Crystal & Space group & System & measured & Functional & Remark & Result \\
\hline
W$_2$SnMoS$_8$ & No. 25 & - & - & DFT-PBE & - & D(E) averaged from about 0.4 eV below to about 0.4 eV above E$_F$ 0.217 states/eV per atom \\
ordered Cd$_{0.75}$Zn$_{0.25}$S$_{0.5}$Se$_{0.5}$ & No. 1 & - & - & DFT-PBE & - & lattice parameter a 4.176 Å; b 7.287 Å; c 7.300 Å \\
β-Ag2Te & P21/c & (001) surface, 15.2 Å film & - & DFT-PBEsol & - & average nearest-neighbor distance ⟨d$_{NN}$⟩ 2.770 Å; extent of the slab's atomic coordinates along the surface normal 13.03 Å; shortest nearest-neighbor distance 2.692 Å \\
hexagonal close-packed Pd(0001) surface & - & film thickness 4.6 Å & Pd (fcc, Fm-3m): mean surface energy 2.1 J/m² & DFT (r2SCAN) & doubtful: it includes the strain energy of another functional's geometry & γ$_{surf}$ 1.38 J/m^2 \\